Simulation summary

transition-state theory on r2SCAN+rVV10 run on non-crystalline HfO2 with an areal fluorine density of 6.7 atoms nm⁻², tricarbonyl(trimethylenemethane)ruthenium adsorbed on a full inhibitor layer of butanethiol (bound by BuSH + F* → C4H9S* + HF; 4.2 per nm²), 1.19 nm² cell, gas at 10 Pa (remark: not checked against measurements; one patch of a glass that a learned potential made; the slab has a lower form; with estimated vibrations) finished: log10 of the equilibrium fractional coverage by the intact molecule, ignoring reactions (250 °C) = -7.8